corundum-type gallium(III) oxide (0001) surface, thickness t = 11.2 Å; LDA (remark: doubtful: it includes the strain energy of another functional's geometry); γ_surf: 1.27 J m-2
orthorhombic Ni₂GaSb (100) surface (Pmn2₁), thickness t = 3.6 Å; SevenNet-0 (machine-learned potential); γ_surf: 0.85 J m-2
orthorhombic TaV (100) surface (Cmmm), thickness t = 8.0 Å; PET-OMAD-S (machine-learned potential); γ_surf: 2.64 J m-2
CuNbO3 (R-3c), (11-20) surface, 7.7 Å film; PBE (remark: doubtful: it includes the strain energy of another functional's geometry); γ_surf: 0.73 J m-2